Calculated properties

Crystal & Space group & Case & Functional & Remark & Energy of substitution [eV] \\
\hline
B$_{6}$As$_{5}$Sb & Pm, No. 6 & substitutional Ga on the B site (site 6 of 6), on 1 of 24 sublattice sites & HSE06 & - & 0.64 \\
Heusler FeCo$_{2}$Ga & - & substitutional Nb on the Fe site, on 1 of 8 sublattice sites & PBEsol & - & -0.13 \\
In8P3As5 & P3m1 & Hg substituting for In (site 3 of 8), 1 in 24 & SevenNet-0 (machine-learned potential) & - & 0.62 \\
LiSbF$_{6}$ & R$\bar{3}$, No. 148 & substitutional Hg on the Li site, on 1 of 4 sublattice sites & r2SCAN+D4 & - & 6.08 \\
KClF$_{2}$ & R$\bar{3}$m, No. 166 & substitutional Br on the Cl site, on 1 of 8 sublattice sites & vdW-DF3-opt1 & doubtful: it includes the strain energy of another functional's geometry & -0.46 \\
Ni$_{3}$Si$_{4}$ & R$\bar{3}$m, No. 166 & substitutional Sn on the Si site (6-fold site), on 1 of 16 sublattice sites & LDA & doubtful: it includes the strain energy of another functional's geometry & 0.65 \\
Hf7C3 & R-3m & Y substituting for Hf (site 4 of 4), 1 in 28 & MS0 & doubtful: it includes the strain energy of another functional's geometry & 1.04 \\
Ag$_{6}$InSb & P$\bar{6}$m2, No. 187 & substitutional Cd on the Ag site (site 1 of 2), on 1 of 18 sublattice sites & HSE06 & doubtful: it includes the strain energy of another functional's geometry & 0.09 \\
PtNi3GeSi3 & R3 & Co substituting for Pt, 1 in 4 & LDA & doubtful: it includes the strain energy of another functional's geometry & -0.83 \\
Fe$_{2}$Ir$_{9}$Ni & P4/mmm, No. 123 & substitutional Pd on the Ni site, on 1 of 4 sublattice sites & PET-OMat-S (machine-learned potential) & - & 0.34 \\
orthorhombic CuGeO$_{3}$ & - & substitutional Te on the Cu site, on 1 of 8 sublattice sites & BEEF-vdW & not the ground state; doubtful: it includes the strain energy of another functional's geometry & 0.75 \\
RuZn$_{6}$ & Fm$\bar{3}$m, No. 225 & substitutional In on the Zn site, on 1 of 24 sublattice sites & r2SCAN & - & 0.68 \\
Hf$_{2}$Cu$_{2}$Ga & P4/mbm, No. 127 & substitutional Ge on the Ga site, on 1 of 6 sublattice sites & r2SCAN+SOC & doubtful: it includes the strain energy of another functional's geometry & -0.09 \\
RaFAt & P4/nmm, No. 129 & substitutional Cl on the F site, on 1 of 8 sublattice sites & r2SCAN+D4 & - & 2.40 \\
MoIr3 & P63/mmc & La substituting for Mo, 1 in 6 & r2SCAN & doubtful & 1.72 \\
MgY$_{2}$Rh$_{4}$P$_{3}$ & C222, No. 21 & substitutional Lu on the Y site, on 1 of 6 sublattice sites & r2SCAN+SOC & doubtful: it includes the strain energy of another functional's geometry & 0.25 \\
LiAuP2 & Cc & Cu substituting for Au, 1 in 10 & r2SCAN+SOC & doubtful: it includes the strain energy of another functional's geometry & 0.63 \\
ε-GaSe & - & substitutional Cd on the Se site (site 2 of 2), on 1 of 16 sublattice sites & r2SCAN & doubtful: it includes the strain energy of another functional's geometry & 3.23 \\
La$_{4}$Ge$_{3}$ & I$\bar{4}$3d, No. 220 & substitutional Si on the Ge site, on 1 of 12 sublattice sites & HSE06 & - & 0.45 \\
Ca$_{8}$Sb$_{5}$Te & I$\bar{4}$, No. 82 & substitutional Pb on the Sb site (site 1 of 2), on 1 of 10 sublattice sites & LAK & doubtful: it includes the strain energy of another functional's geometry & 1.42 \\
Pt$_{2}$Al$_{3}$ & P$\bar{3}$m1, No. 164 & substitutional Sc on the Pt site, on 1 of 18 sublattice sites & PET-MAD-S 1.6 (machine-learned potential) & - & 3.85 \\
Zr$_{2}$Cu$_{2}$P$_{3}$ & P$\bar{1}$, No. 2 & substitutional O on the P site (next to 4 Cu and 3 Zr), on 1 of 12 sublattice sites & MACE-MPA-0 (machine-learned potential) & - & -1.63 \\
ZrTi$_{2}$Al$_{5}$ & I4/mmm, No. 139 & substitutional Si on the Al site (next to 8 Al and 4 Zr), on 1 of 25 sublattice sites & HSE06 & doubtful: it includes the strain energy of another functional's geometry & 0.13 \\
Hf$_{3}$Sn$_{2}$S$_{2}$Se$_{8}$ & P$\bar{3}$m1, No. 164 & substitutional Pb on the Sn site, on 1 of 6 sublattice sites & LDA & doubtful: it includes the strain energy of another functional's geometry & 1.15 \\